Computed values

Zr3AuAl3Si2 in P-62m / r²SCAN / states at the Fermi level per eV per atom of its element (Zr 4d): 1.37 / states at the Fermi level per eV per atom of its element (Au 5d): 0.076 / states at the Fermi level per eV per atom of its element (Al 3p): 0.13 / states at the Fermi level per eV per atom of its element (Si 3p): 0.085
monoclinic Ba$_2$TiS$_4$ in P2$_1$/c, #14 / r²SCAN+rVV10 / field gradient Vzz (Ti): -1.41 ×10²¹ V/m² / field gradient's asymmetry (Ti): 0.66 / quadrupole coupling size (Ti): 8.42 MHz / highest NQR line (Ti): 1.72 MHz
Cm2Ti2O5S2 in I4/mmm / r²SCAN / electron density of states mass: 2.1 m_e / effective density of conduction states at 300 K: 7.8e+19 per cm³ / distance to the next conduction band of its spin: 0.02 eV / hole mass: 0.87 m_e / hole density of states mass: 2.5 m_e / effective density of valence states at 300 K: 1e+20 per cm³
orthorhombic Ba$_6$Bi$_6$O$_{17}$ in Immm, #71 / r²SCAN / electrons per atom (filled shells, O 2p): 5.1 / band centre from the Fermi level (filled shells, O 2p): -3.44 eV
tetragonal RbCaCl$_3$ in I4/mcm, #140 / r²SCAN+rVV10 / computed band gap: 6.01 eV
triclinic La$_{11}$V$_{12}$O$_{36}$ in P1, #1 / r²SCAN+U / elastic constant (C24): 1.1 GPa / elastic constant (C25): -9.2 GPa / elastic constant (C26): 6.7 GPa / elastic constant (C34): -8.0 GPa / elastic constant (C35): -12.4 GPa / elastic constant (C36): -3.3 GPa
cubic LiMnNiGe in F-43m, #216 / r²SCAN / unscreened plasma energy of free electrons: 5.32 eV / lowest plasmon: 1.27 eV / width of clear window above plasmon: 0.00 eV / sunlight absorbed by an opaque piece: 50 % / daylight through a 10 nm film: 29 % / mean interband ε2 from 800 to 2500 nm: 7.1
C14H12Cl4Sn in C2/c / r²SCAN+rVV10 / mean Bader basin volume (Sn): 17.8 Å³ / mean Bader basin volume (C): 10.6 Å³ / mean Bader basin volume (H): 6.4 Å³ / mean Bader basin volume (Cl): 30.9 Å³
rhombohedral Mg$_2$Co$_3$P in R-3m, #166 / r²SCAN / unscreened plasma energy of free electrons: 3.39 eV / least unscreened plasma energy over polarisations: 2.54 eV / lowest plasmon: 18.80 eV / plasmonic quality −ε1/ε2 at 633 nm: 0.37 / sunlight absorbed by an opaque piece: 40 % / daylight through a 10 nm film: 24 %
tetragonal Sc$_5$RuAu$_4$ in P4/mmm, #123 / r²SCAN / absorption of a small sphere in water (400 to 700 nm): 23 μm²/μm³ / absorption of a small sphere in water (700 to 1350 nm): 8.6 μm²/μm³
trigonal YMgCu$_2$Ge$_2$ in P-3m1, #164 / r²SCAN / volume: 17.1 Å³ per atom
Ni3P2 in C2/m / r²SCAN / elastic constant (C11): 315 GPa / elastic constant (C12): 150 GPa / elastic constant (C13): 156 GPa / elastic constant (C22): 298 GPa / elastic constant (C23): 132 GPa / elastic constant (C33): 219 GPa